{"formula": "tetragonal GeO2(110) covered by TiO2(100) [P42/mnm], coincidence cell 4", "xc": "r2SCAN+rVV10", "work of separation (WoS) [J/m^2]": 0.442, "shortest interatomic distance across the interface [Å]": 2.29, "potential step due to the interface dipole [eV]": 0.812}
{"formula": "4H SiC(0001)A covered by hexagonal Tm(0001)", "xc": "r2SCAN+rVV10", "remark": "this method failed a lab check: work of separation", "work of separation (WoS) [J/m^2]": 4.92}
{"formula": "cubic SrTiO3(110) covered by cubic Y2O3(110)", "xc": "r2SCAN+rVV10", "work of separation (WoS) [J/m^2]": 1.33, "shortest interatomic distance across the interface [Å]": 2.17, "potential step due to the interface dipole [eV]": -0.604}
{"formula": "cubic Y2Ti2O7(100) covered by cubic YN(100)", "xc": "r2SCAN+rVV10", "work of separation (WoS) [J/m^2]": 1.59, "shortest interatomic distance across the interface [Å]": 1.97, "potential step due to the interface dipole [eV]": -2.32}
{"formula": "Fm-3m MgS(100) on P63/mmc MnTe(10-12)", "xc": "r2SCAN+rVV10", "work of separation (WoS) [J/m^2]": 0.384, "shortest interatomic distance across the interface [Å]": 2.67, "potential step due to the interface dipole [eV]": -0.853}
{"formula": "rhombohedral RbLaSe2(0001) covered by cubic Xe(111)", "xc": "r2SCAN+rVV10", "work of separation (WoS) [J/m^2]": 0.118, "shortest interatomic distance across the interface [Å]": 3.94, "potential step due to the interface dipole [eV]": 0.283}
{"formula": "hexagonal CdBr2(0001) [4H polytype] covered by tetragonal SnF4(001)", "xc": "r2SCAN+rVV10", "work of separation (WoS) [J/m^2]": 0.125, "shortest interatomic distance across the interface [Å]": 3.00, "potential step due to the interface dipole [eV]": -0.0178}
{"formula": "orthorhombic Pd3S(111) covered by cubic Pt(100), coincidence cell 4", "xc": "r2SCAN+rVV10", "work of separation (WoS) [J/m^2]": 3.45, "shortest interatomic distance across the interface [Å]": 2.63, "contact potential difference [eV]": 1.11}
{"formula": "rhombohedral YOF(0001) covered by cubic KMgF3(100)", "xc": "r2SCAN+rVV10", "work of separation (WoS) [J/m^2]": 0.428, "shortest interatomic distance across the interface [Å]": 2.00, "potential step due to the interface dipole [eV]": -0.303}
{"formula": "cubic GaN(100) covered by cubic Fe(100)", "xc": "r2SCAN+rVV10", "remark": "this method failed a lab check: work of separation", "work of separation (WoS) [J/m^2]": 4.27}
{"formula": "Fm-3m TaC(100) on P63/mmc WB2(0001)", "xc": "r2SCAN+rVV10", "work of separation (WoS) [J/m^2]": 4.14, "shortest interatomic distance across the interface [Å]": 2.21, "contact potential difference [eV]": -1.23}
{"formula": "tetragonal GeO2(110) covered by hexagonal Pd2Si(0001)", "xc": "r2SCAN+rVV10", "remark": "this method failed a lab check: work of separation", "work of separation (WoS) [J/m^2]": 1.33}
{"formula": "tetragonal AlGaAs2(001) [zincblende (100)] covered by cubic Ar(100)", "xc": "r2SCAN+rVV10", "work of separation (WoS) [J/m^2]": 0.117, "shortest interatomic distance across the interface [Å]": 3.69, "potential step due to the interface dipole [eV]": -0.155}
{"formula": "P63/mmc Nb2AlC(0001) on Fm-3m SrO(100)", "xc": "r2SCAN+rVV10", "remark": "this method failed a lab check: work of separation", "work of separation (WoS) [J/m^2]": 1.08}
{"formula": "cubic TiW(111) [bcc (111)] covered by cubic Ba3SnO(100), coincidence cell 3", "xc": "r2SCAN+rVV10", "work of separation (WoS) [J/m^2]": 1.90, "shortest interatomic distance across the interface [Å]": 1.93, "contact potential difference [eV]": -0.623}
{"formula": "cubic Ni(111) covered by cubic Cu(111)", "xc": "r2SCAN+rVV10", "work of separation (WoS) [J/m^2]": 4.25, "shortest interatomic distance across the interface [Å]": 2.49, "contact potential difference [eV]": 0.0822}
{"formula": "orthorhombic Bi2GeO5(100) covered by orthorhombic MgGeN2(010)", "xc": "r2SCAN+rVV10", "work of separation (WoS) [J/m^2]": 2.54, "shortest interatomic distance across the interface [Å]": 1.84, "potential step due to the interface dipole [eV]": -0.920}
{"formula": "tetragonal ZnSnSb2(100) covered by cubic MgO(100)", "xc": "r2SCAN+rVV10", "work of separation (WoS) [J/m^2]": 0.187, "shortest interatomic distance across the interface [Å]": 3.17, "potential step due to the interface dipole [eV]": -0.123}
{"formula": "trigonal La2O2S(0001) covered by cubic AgBr(100), coincidence cell 3", "xc": "r2SCAN+rVV10", "work of separation (WoS) [J/m^2]": 0.562, "shortest interatomic distance across the interface [Å]": 2.41, "potential step due to the interface dipole [eV]": 1.16}
{"formula": "tetragonal AgInSe2(101) covered by tetragonal HgCdTe2(100) [zincblende (110)]", "xc": "r2SCAN+rVV10", "work of separation (WoS) [J/m^2]": 0.525, "shortest interatomic distance across the interface [Å]": 2.70, "potential step due to the interface dipole [eV]": -0.378}
{"formula": "cubic Li3Sb(110) covered by cubic Ag(110), coincidence cell 2", "xc": "r2SCAN+rVV10", "remark": "this method failed a lab check: work of separation", "work of separation (WoS) [J/m^2]": 1.22}
{"formula": "Ir(001)–delafossite-type CuAlO2(01−12) interface", "xc": "r2SCAN+rVV10", "remark": "this method failed a lab check: a work of adhesion's change between two substrates", "interfacial cleavage energy [J/m^2]": 1.77, "W_ad (capped at 2γ_metal) [J/m^2]": 1.77, "angle of contact [degrees]": 120}
{"formula": "trigonal SrMg2N2(0001) covered by cubic GaAs(110)", "xc": "r2SCAN+rVV10", "work of separation (WoS) [J/m^2]": 0.639, "shortest interatomic distance across the interface [Å]": 1.90, "potential step due to the interface dipole [eV]": 1.07}
{"formula": "orthorhombic Ag2SO4(001) covered by hexagonal Ti(0001)", "xc": "r2SCAN+rVV10", "remark": "this method failed a lab check: work of separation", "work of separation (WoS) [J/m^2]": 2.99}
{"formula": "cubic HfO2(111) covered by cubic Li2S(111)", "xc": "r2SCAN+rVV10", "work of separation (WoS) [J/m^2]": 0.428, "shortest interatomic distance across the interface [Å]": 1.91, "potential step due to the interface dipole [eV]": -0.160}
{"formula": "tetragonal Sr3Ti2O7(001) covered by cubic Ir(100)", "xc": "r2SCAN+rVV10", "remark": "this method failed a lab check: work of separation", "work of separation (WoS) [J/m^2]": 1.43}
{"formula": "I4/mmm In(001) on P-3m1 La2O2S(01-11)", "xc": "r2SCAN+rVV10", "remark": "this method failed a lab check: work of separation", "work of separation (WoS) [J/m^2]": 0.563}
{"formula": "orthorhombic SiB3(110) covered by cubic KTaO3(100), coincidence cell 2", "xc": "r2SCAN+rVV10", "work of separation (WoS) [J/m^2]": 0.985, "shortest interatomic distance across the interface [Å]": 1.43, "potential step due to the interface dipole [eV]": -2.88}
{"formula": "cubic ZnS(110) covered by TiSi2(021) [Cmcm]", "xc": "r2SCAN+rVV10", "remark": "this method failed a lab check: work of separation", "work of separation (WoS) [J/m^2]": 0.828}
{"formula": "cubic PbTe(110) covered by orthorhombic Ca3SiO(001)", "xc": "r2SCAN+rVV10", "work of separation (WoS) [J/m^2]": 1.30, "shortest interatomic distance across the interface [Å]": 2.89, "potential step due to the interface dipole [eV]": -1.74}
{"formula": "cubic Nb3Pt(111) covered by hexagonal Os(0001)", "xc": "r2SCAN+rVV10", "work of separation (WoS) [J/m^2]": 5.13, "shortest interatomic distance across the interface [Å]": 2.53, "contact potential difference [eV]": 1.52}
{"formula": "orthorhombic YFeO3(100) covered by rhombohedral NdAlO3(11-20)", "xc": "r2SCAN+rVV10", "work of separation (WoS) [J/m^2]": 2.99, "shortest interatomic distance across the interface [Å]": 1.86, "potential step due to the interface dipole [eV]": 0.426}